amorphous InGaZnO_x (In/Ga/Zn molar ratio 5/1/6), O atom (bonded to 2 In, 1 Ga and 1 Zn; 3.26 Å from the defect) at interstitial H (charge -1; as a hydroxyl; nearest metals Zn at 2.3 Å, Zn at 2.6 Å, In at 2.7 Å, In at 2.9 Å and In at 2.9 Å) / r²SCAN (remark: not checked against measurements; a learned potential made the glass; it may ionize in a larger cell; metals trap two of the electrons, and in HSE06 such forms are almost never as stable as charge +1; includes a lasting rearrangement of the glass; without the cell's charged background, about 0.2 eV higher per unit of positive charge; with the core hole its sign may differ) / O 1s binding energy shift in the initial-state approximation, relative to the O mean in the pristine film -0.14 eV / initial-state O 1s core-level binding energy shift relative to the same atom in the defect-free structure 0.00 eV
Ga-Zn-O in the amorphous phase (Ga:Zn at. ratio 5:1), O atom (neighbours Ga at 1.83 Å (which has 4 O), Ga at 1.94 Å (5 O), Ga at 1.96 Å (4 O); 2.61 Å from the defect) at an O vacancy holding two H (charge 0; as two H on metals; the missing O was bonded to 3 Ga; nearest metals Ga at 1.8 Å, Ga at 2.1 Å, Ga at 2.2 Å, Ga at 3.1 Å and Zn at 3.4 Å) / r²SCAN (remark: not checked against measurements; a learned potential made the glass; with the core hole its sign may differ) / O 1s binding energy shift in the initial-state approximation, relative to the O mean in the pristine film 0.47 eV / initial-state O 1s core-level binding energy shift relative to the same atom in the defect-free structure 0.25 eV
amorphous InGaZnO_x (In/Ga/Zn molar ratio 4/2/3), O atom (bonded to 1 In and 2 Ga; 2.71 Å from the defect) at an O vacancy with one H 2.7 Å away (charge -1; as H on metal; the missing O was bonded to 1 In, 1 Ga and 1 Zn; the metals nearest to the vacant site are Zn at 1.8 Å, In at 1.8 Å, In at 2.8 Å, In at 2.9 Å and Ga at 3.1 Å) / r²SCAN (remark: not checked against measurements; a learned potential made the glass; metals trap two of the electrons, and in HSE06 such forms are almost never as stable as charge +1; without the cell's charged background, about 0.2 eV higher per unit of positive charge; with the core hole its sign may differ) / O 1s binding energy shift in the initial-state approximation, relative to the O mean in the pristine film -0.23 eV / initial-state O 1s core-level binding energy shift relative to the same atom in the defect-free structure -0.33 eV
amorphous InGaZnO_x (In/Ga/Zn molar ratio 4/1/1), O atom (bonded to 2 In and 2 Ga; to 1 In and 2 Ga without the defect; 3.52 Å from the defect) at an O vacancy (charge 0; the missing O was bonded to 4 In; nearest metals In at 2.0 Å, In at 2.1 Å, In at 2.5 Å, In at 2.7 Å and Ga at 3.4 Å) / r²SCAN (remark: not checked against measurements; a learned potential made the glass; with the core hole its sign may differ) / O 1s binding energy shift in the initial-state approximation, relative to the O mean in the pristine film 0.46 eV / initial-state O 1s core-level binding energy shift relative to the same atom in the defect-free structure -0.09 eV
In-Zn-O in the amorphous phase (In:Zn at. ratio 1:2), O atom (bonded to 1 In and 3 Zn; 3.18 Å from the defect) at an O vacancy (charge +2; the missing O was bonded to 2 In and 2 Zn; nearest metals In at 2.2 Å, Zn at 2.2 Å, In at 2.3 Å, Zn at 2.8 Å and Zn at 3.4 Å) / r²SCAN (remark: not checked against measurements; a learned potential made the glass; without the cell's charged background, about 0.2 eV higher per unit of positive charge; with the core hole its sign may differ) / O 1s binding energy shift in the initial-state approximation, relative to the O mean in the pristine film 0.09 eV / initial-state O 1s core-level binding energy shift relative to the same atom in the defect-free structure 0.16 eV
amorphous In-Ga-Zn oxide (In:Ga:Zn = 3:2:1), O atom (bonded to 1 In and 2 Ga; to 2 In and 2 Ga without the defect; 2.87 Å from the defect) at an O vacancy with one H 6.8 Å away (charge +1; as H on metal; the missing O was bonded to 2 In, 1 Ga and 1 Zn; the metals nearest to the vacant site are Zn at 1.9 Å, In at 1.9 Å, Ga at 2.3 Å, In at 2.5 Å and In at 3.4 Å) / r²SCAN (remark: not checked against measurements; a learned potential made the glass; includes a lasting rearrangement of the glass; without the cell's charged background, about 0.2 eV higher per unit of positive charge; with the core hole its sign may differ) / O 1s binding energy shift in the initial-state approximation, relative to the O mean in the pristine film 0.25 eV / initial-state O 1s core-level binding energy shift relative to the same atom in the defect-free structure -0.45 eV
amorphous In-Ga-Zn oxide (In:Ga:Zn = 2:3:1), O atom (bonded to 2 In and 2 Ga; 3.85 Å from the defect) at interstitial H (charge +1; as a hydroxyl; nearest metals Ga at 2.4 Å, Ga at 2.5 Å, In at 2.7 Å, Ga at 2.9 Å and Ga at 3.0 Å) / r²SCAN (remark: not checked against measurements; a learned potential made the glass; without the cell's charged background, about 0.2 eV higher per unit of positive charge; with the core hole its sign may differ) / O 1s binding energy shift in the initial-state approximation, relative to the O mean in the pristine film 0.44 eV / initial-state O 1s core-level binding energy shift relative to the same atom in the defect-free structure 0.21 eV
amorphous Ga2O3, O atom (neighbours Ga at 1.81 Å (which has 4 O), Ga at 1.86 Å (5 O), Ga at 2.08 Å (4 O); 2.18 Å from the defect) at an O vacancy (charge 0; the missing O was bonded to 3 Ga; nearest metals Ga at 1.4 Å, Ga at 1.7 Å, Ga at 2.3 Å, Ga at 3.0 Å and Ga at 3.6 Å) / r²SCAN (remark: not checked against measurements; a learned potential made the glass; with the core hole its sign may differ) / O 1s binding energy shift in the initial-state approximation, relative to the O mean in the pristine film -0.13 eV / initial-state O 1s core-level binding energy shift relative to the same atom in the defect-free structure 0.43 eV
amorphous InGaZnO_x (In/Ga/Zn molar ratio 2/1/2), O atom (bonded to 3 In; 3.30 Å from the defect) at interstitial H (charge -1; as H on metal; nearest metals Ga at 1.6 Å, Ga at 1.9 Å, Zn at 3.1 Å, In at 3.1 Å and Ga at 3.4 Å) / r²SCAN (remark: not checked against measurements; a learned potential made the glass; usually not the lowest form at this charge; includes a lasting rearrangement of the glass; without the cell's charged background, about 0.2 eV higher per unit of positive charge; with the core hole its sign may differ) / O 1s binding energy shift in the initial-state approximation, relative to the O mean in the pristine film -0.26 eV / initial-state O 1s core-level binding energy shift relative to the same atom in the defect-free structure 0.23 eV
In-Ga-O in the amorphous phase (In:Ga at. ratio 1:2), O atom (neighbours Ga at 1.88 Å (which has 5 O), Ga at 1.92 Å (5 O), In at 2.06 Å (5 O)), pristine structure from quench run 8 / r²SCAN (remark: not checked against measurements; a learned potential made the glass) / O 1s binding energy shift in the initial-state approximation, relative to the O mean in the pristine film -0.14 eV
In-Ga-O in the amorphous phase (In:Ga at. ratio 2:1), O atom (bonded to 4 In; 1.94 Å from the defect) at an O vacancy (charge +2; the missing O was bonded to 2 In and 1 Ga; nearest metals In at 2.0 Å, In at 2.1 Å, Ga at 2.4 Å, In at 2.9 Å and Ga at 3.4 Å) / r²SCAN (remark: not checked against measurements; a learned potential made the glass; includes a lasting rearrangement of the glass; without the cell's charged background, about 0.2 eV higher per unit of positive charge; with the core hole its sign may differ) / O 1s binding energy shift in the initial-state approximation, relative to the O mean in the pristine film -0.46 eV / initial-state O 1s core-level binding energy shift relative to the same atom in the defect-free structure -0.08 eV
Ga-Zn-O in the amorphous phase (Ga:Zn at. ratio 2:1), O atom (bonded to 2 Ga and 1 Zn; 3.17 Å from the defect) at interstitial H (charge -1; as a hydroxyl; nearest metals Ga at 2.4 Å, Zn at 2.4 Å, Zn at 2.5 Å, Ga at 3.0 Å and Ga at 3.4 Å) / r²SCAN (remark: not checked against measurements; a learned potential made the glass; metals trap two of the electrons; includes a lasting rearrangement of the glass; without the cell's charged background, about 0.2 eV higher per unit of positive charge; with the core hole its sign may differ) / O 1s binding energy shift in the initial-state approximation, relative to the O mean in the pristine film 0.12 eV / initial-state O 1s core-level binding energy shift relative to the same atom in the defect-free structure 0.05 eV
In-Ga-O in the amorphous phase (In:Ga at. ratio 1:5), O atom (bonded to 3 Ga; 2.88 Å from the defect) at interstitial H (charge +1; as a hydroxyl; nearest metals Ga at 2.3 Å, Ga at 2.5 Å, In at 2.5 Å, Ga at 2.6 Å and Ga at 3.0 Å) / r²SCAN (remark: not checked against measurements; a learned potential made the glass; without the cell's charged background, about 0.2 eV higher per unit of positive charge; with the core hole its sign may differ) / O 1s binding energy shift in the initial-state approximation, relative to the O mean in the pristine film 0.30 eV / initial-state O 1s core-level binding energy shift relative to the same atom in the defect-free structure 0.03 eV
amorphous In-Ga-Zn oxide (In:Ga:Zn = 1:3:2), O atom (bonded to 1 In, 1 Ga and 1 Zn; 2.96 Å from the defect) at an O vacancy (charge +2; the missing O was bonded to 2 Ga and 1 Zn; nearest metals Ga at 1.9 Å, Zn at 2.6 Å, Ga at 2.6 Å, Ga at 3.3 Å and Zn at 3.4 Å) / r²SCAN (remark: not checked against measurements; a learned potential made the glass; without the cell's charged background, about 0.2 eV higher per unit of positive charge; with the core hole its sign may differ) / O 1s binding energy shift in the initial-state approximation, relative to the O mean in the pristine film -0.21 eV / initial-state O 1s core-level binding energy shift relative to the same atom in the defect-free structure -0.31 eV
amorphous InGaZnO_x (In/Ga/Zn molar ratio 1/3/6), O atom (bonded to 1 In and 3 Zn; 3.98 Å from the defect) at an O vacancy holding two H (charge +2; as one H on metal and a hydroxyl; the missing O was bonded to 2 Ga and 1 Zn; nearest metals Ga at 1.8 Å, Ga at 1.9 Å, Zn at 2.6 Å, Zn at 3.2 Å and Ga at 3.4 Å) / r²SCAN (remark: not checked against measurements; a learned potential made the glass; without the cell's charged background, about 0.2 eV higher per unit of positive charge; with the core hole its sign may differ) / O 1s binding energy shift in the initial-state approximation, relative to the O mean in the pristine film -0.09 eV / initial-state O 1s core-level binding energy shift relative to the same atom in the defect-free structure 0.23 eV
amorphous In-Ga-Zn oxide (In:Ga:Zn = 1:1:2), O atom (bonded to 2 In and 2 Zn; 3.96 Å from the defect) at an O vacancy with one H 2.1 Å away (charge -1; as H on metal; the missing O was bonded to 2 Ga and 1 Zn; the metals nearest to the vacant site are Ga at 1.4 Å, Ga at 1.4 Å, Zn at 2.1 Å, In at 3.1 Å and Zn at 3.1 Å) / r²SCAN (remark: not checked against measurements; a learned potential made the glass; metals trap two of the electrons, and in HSE06 such forms are almost never as stable as charge +1; without the cell's charged background, about 0.2 eV higher per unit of positive charge; with the core hole its sign may differ) / O 1s binding energy shift in the initial-state approximation, relative to the O mean in the pristine film -0.15 eV / initial-state O 1s core-level binding energy shift relative to the same atom in the defect-free structure 0.07 eV
amorphous In-Ga-Zn oxide (In:Ga:Zn = 1:4:1), O atom (bonded to 2 Ga and 1 Zn; 2.70 Å from the defect) at an O vacancy (charge +2; the missing O was bonded to 1 Ga and 2 Zn; nearest metals Ga at 2.2 Å, Zn at 2.4 Å, Zn at 2.6 Å, Ga at 3.2 Å and Ga at 3.5 Å) / r²SCAN (remark: not checked against measurements; a learned potential made the glass; includes a lasting rearrangement of the glass; without the cell's charged background, about 0.2 eV higher per unit of positive charge; with the core hole its sign may differ) / O 1s binding energy shift in the initial-state approximation, relative to the O mean in the pristine film 0.27 eV / initial-state O 1s core-level binding energy shift relative to the same atom in the defect-free structure 0.42 eV
In-Zn-O in the amorphous phase (In:Zn at. ratio 1:3), O atom (bonded to 1 In and 3 Zn; 3.31 Å from the defect) at an O vacancy holding one H (charge +1; as H on metal; the missing O was bonded to 1 In and 3 Zn; nearest metals Zn at 1.8 Å, In at 2.1 Å, Zn at 2.5 Å, Zn at 2.6 Å and Zn at 2.9 Å) / r²SCAN (remark: not checked against measurements; a learned potential made the glass; without the cell's charged background, about 0.2 eV higher per unit of positive charge; with the core hole its sign may differ) / O 1s binding energy shift in the initial-state approximation, relative to the O mean in the pristine film -0.14 eV / initial-state O 1s core-level binding energy shift relative to the same atom in the defect-free structure -0.10 eV
In-Zn-O in the amorphous phase (In:Zn at. ratio 5:1), O atom (bonded to 4 In; 1.98 Å from the defect) at an O vacancy holding one H (charge -1; as H on metal; the missing O was bonded to 3 In; nearest metals In at 1.7 Å, In at 2.0 Å, In at 2.3 Å, In at 2.9 Å and Zn at 3.4 Å) / r²SCAN (remark: not checked against measurements; a learned potential made the glass; the structure isn't a minimum in HSE06; it may ionize in a larger cell; metals trap two of the electrons, and in HSE06 such forms are almost never as stable as charge +1; without the cell's charged background, about 0.2 eV higher per unit of positive charge; with the core hole its sign may differ) / O 1s binding energy shift in the initial-state approximation, relative to the O mean in the pristine film -0.07 eV / initial-state O 1s core-level binding energy shift relative to the same atom in the defect-free structure -0.13 eV
amorphous In2O3 (a-In2O3), O atom (of a hydroxyl; neighbours In at 2.08 Å (which has 4 O), In at 2.31 Å (5 O); H at 0.968 Å; 0.97 Å from the defect) at interstitial H (charge -1; as a hydroxyl; nearest metals In at 2.7 Å, In at 2.8 Å, In at 2.9 Å, In at 3.2 Å and In at 3.7 Å) / r²SCAN (remark: not checked against measurements; a learned potential made the glass; metals trap two of the electrons, and in HSE06 such forms are almost never as stable as charge +1; without the cell's charged background, about 0.2 eV higher per unit of positive charge; with the core hole its sign may differ) / O 1s binding energy shift in the initial-state approximation, relative to the O mean in the pristine film 0.18 eV / initial-state O 1s core-level binding energy shift relative to the same atom in the defect-free structure 0.47 eV
In-Ga-O in the amorphous phase (In:Ga at. ratio 1:1), O atom (bonded to 1 In and 2 Ga; 2.71 Å from the defect) at an O vacancy with one H 4.3 Å away (charge -1; as H on metal; the missing O was bonded to 1 In and 2 Ga; the metals nearest to the vacant site are Ga at 1.6 Å, Ga at 1.7 Å, In at 1.8 Å, Ga at 2.7 Å and Ga at 4.2 Å) / r²SCAN (remark: not checked against measurements; a learned potential made the glass; metals trap two of the electrons, and in HSE06 such forms are almost never as stable as charge +1; without the cell's charged background, about 0.2 eV higher per unit of positive charge; with the core hole its sign may differ) / O 1s binding energy shift in the initial-state approximation, relative to the O mean in the pristine film 0.35 eV / initial-state O 1s core-level binding energy shift relative to the same atom in the defect-free structure 0.16 eV
amorphous InGaZnO_x (In/Ga/Zn molar ratio 10/1/1), O atom (bonded to 2 In and 1 Zn; 1.42 Å from the defect) at interstitial H (charge +1; as a hydroxyl; nearest metals In at 2.5 Å, In at 2.6 Å, In at 2.6 Å, In at 2.7 Å and In at 3.2 Å) / r²SCAN (remark: not checked against measurements; a learned potential made the glass; without the cell's charged background, about 0.2 eV higher per unit of positive charge; with the core hole its sign may differ) / O 1s binding energy shift in the initial-state approximation, relative to the O mean in the pristine film -0.07 eV / initial-state O 1s core-level binding energy shift relative to the same atom in the defect-free structure 0.41 eV
amorphous InGaZnO4 of low density (5.53 g/cm³), O atom (bonded to 1 In and 2 Ga; to 2 In and 2 Ga without the defect; 3.72 Å from the defect) at an O vacancy with one H 2.6 Å away (charge -1; as H on metal; the missing O was bonded to 2 In and 1 Zn; the metals nearest to the vacant site are In at 1.5 Å, In at 1.9 Å, Zn at 3.3 Å, Zn at 3.4 Å and Zn at 3.5 Å) / r²SCAN (remark: not checked against measurements; a learned potential made the glass; the structure isn't a minimum in HSE06; metals trap two of the electrons, and in HSE06 such forms are almost never as stable as charge +1; without the cell's charged background, about 0.2 eV higher per unit of positive charge; with the core hole its sign may differ) / O 1s binding energy shift in the initial-state approximation, relative to the O mean in the pristine film 0.25 eV / initial-state O 1s core-level binding energy shift relative to the same atom in the defect-free structure -0.35 eV
amorphous InGaZnO_x (In/Ga/Zn molar ratio 3/1/2), O atom (bonded to 3 In and 1 Zn; 3.60 Å from the defect) at interstitial H (charge +1; as a hydroxyl; nearest metals Zn at 2.3 Å, Zn at 2.5 Å, Zn at 2.8 Å, Ga at 3.1 Å and Zn at 3.1 Å) / r²SCAN (remark: not checked against measurements; a learned potential made the glass; without the cell's charged background, about 0.2 eV higher per unit of positive charge; with the core hole its sign may differ) / O 1s binding energy shift in the initial-state approximation, relative to the O mean in the pristine film -0.03 eV / initial-state O 1s core-level binding energy shift relative to the same atom in the defect-free structure -0.17 eV
amorphous InGaZnO_x (In/Ga/Zn molar ratio 3/1/1), O atom (neighbours Ga at 1.80 Å (which has 4 O), Ga at 1.82 Å (3 O); 3.84 Å from the defect) at an O vacancy holding one H (charge -1; as H on metal; the missing O was bonded to 2 In, 1 Ga and 1 Zn; nearest metals Zn at 2.0 Å, Ga at 2.1 Å, In at 2.3 Å, In at 2.5 Å and In at 3.2 Å) / r²SCAN (remark: not checked against measurements; a learned potential made the glass; it may ionize in a larger cell; metals trap two of the electrons, and in HSE06 such forms are almost never as stable as charge +1; without the cell's charged background, about 0.2 eV higher per unit of positive charge; with the core hole its sign may differ) / O 1s binding energy shift in the initial-state approximation, relative to the O mean in the pristine film -0.88 eV / initial-state O 1s core-level binding energy shift relative to the same atom in the defect-free structure -0.72 eV
In-Zn-O in the amorphous phase (In:Zn at. ratio 1:5), O atom (bonded to 2 In and 2 Zn; 3.24 Å from the defect) at an O vacancy (charge +2; the missing O was bonded to 1 In and 3 Zn; nearest metals Zn at 2.0 Å, Zn at 2.2 Å, Zn at 2.5 Å, In at 2.6 Å and In at 3.3 Å) / r²SCAN (remark: not checked against measurements; a learned potential made the glass; without the cell's charged background, about 0.2 eV higher per unit of positive charge; with the core hole its sign may differ) / O 1s binding energy shift in the initial-state approximation, relative to the O mean in the pristine film 0.19 eV / initial-state O 1s core-level binding energy shift relative to the same atom in the defect-free structure 0.15 eV
amorphous InGaZnO_x (In/Ga/Zn molar ratio 2/1/3), O atom (bonded to 1 In and 3 Zn; 3.17 Å from the defect) at an O vacancy holding two H (charge 0; as two H on metals; the missing O was bonded to 3 In and 1 Zn; nearest metals In at 2.0 Å, In at 2.1 Å, Zn at 2.5 Å, In at 2.6 Å and Zn at 3.2 Å) / r²SCAN (remark: not checked against measurements; a learned potential made the glass; with the core hole its sign may differ) / O 1s binding energy shift in the initial-state approximation, relative to the O mean in the pristine film -0.08 eV / initial-state O 1s core-level binding energy shift relative to the same atom in the defect-free structure 0.06 eV
Ga-Zn-O in the amorphous phase (Ga:Zn at. ratio 1:2), O atom (neighbours Ga at 1.84 Å (which has 4 O), Zn at 1.88 Å (4 O), Zn at 1.90 Å (4 O)), pristine structure from quench run 5 / r²SCAN (remark: not checked against measurements; a learned potential made the glass) / O 1s binding energy shift in the initial-state approximation, relative to the O mean in the pristine film -0.04 eV
amorphous In-Ga-Zn oxide (In:Ga:Zn = 2:1:1), O atom (bonded to 2 In and 2 Zn; 3.37 Å from the defect) at interstitial H (charge +1; as a hydroxyl; nearest metals Zn at 2.5 Å, In at 2.6 Å, Zn at 2.7 Å, Ga at 2.9 Å and Zn at 2.9 Å) / r²SCAN (remark: not checked against measurements; a learned potential made the glass; includes a lasting rearrangement of the glass; without the cell's charged background, about 0.2 eV higher per unit of positive charge; with the core hole its sign may differ) / O 1s binding energy shift in the initial-state approximation, relative to the O mean in the pristine film -0.27 eV / initial-state O 1s core-level binding energy shift relative to the same atom in the defect-free structure 0.18 eV
amorphous In-Ga oxide (In:Ga = 3:1), O atom (bonded to 4 In; 2.58 Å from the defect) at an O vacancy holding one H (charge +1; as H on metal; the missing O was bonded to 3 In and 1 Ga; nearest metals In at 2.0 Å, In at 2.1 Å, Ga at 2.1 Å, In at 2.7 Å and Ga at 3.7 Å) / r²SCAN (remark: not checked against measurements; a learned potential made the glass; without the cell's charged background, about 0.2 eV higher per unit of positive charge; with the core hole its sign may differ) / O 1s binding energy shift in the initial-state approximation, relative to the O mean in the pristine film 0.40 eV / initial-state O 1s core-level binding energy shift relative to the same atom in the defect-free structure 0.12 eV
amorphous In-Zn oxide (In:Zn = 2:1), O atom (bonded to 2 In and 2 Zn; 2.90 Å from the defect) at an O vacancy holding two H (charge 0; as two H on metals; the missing O was bonded to 2 In and 2 Zn; nearest metals Zn at 2.1 Å, In at 2.3 Å, In at 2.5 Å, In at 3.0 Å and Zn at 3.3 Å) / r²SCAN (remark: not checked against measurements; a learned potential made the glass; includes a lasting rearrangement of the glass; with the core hole its sign may differ) / O 1s binding energy shift in the initial-state approximation, relative to the O mean in the pristine film -0.08 eV / initial-state O 1s core-level binding energy shift relative to the same atom in the defect-free structure 0.00 eV
Ga-Zn-O in the amorphous phase (Ga:Zn at. ratio 1:1), O atom (bonded to 3 Ga; 2.56 Å from the defect) at interstitial H (charge -1; as a hydroxyl; nearest metals Zn at 2.5 Å, Ga at 2.6 Å, Ga at 2.6 Å, Zn at 2.7 Å and Zn at 2.9 Å) / r²SCAN (remark: not checked against measurements; a learned potential made the glass; metals trap two of the electrons; without the cell's charged background, about 0.2 eV higher per unit of positive charge; with the core hole its sign may differ) / O 1s binding energy shift in the initial-state approximation, relative to the O mean in the pristine film 0.60 eV / initial-state O 1s core-level binding energy shift relative to the same atom in the defect-free structure -0.23 eV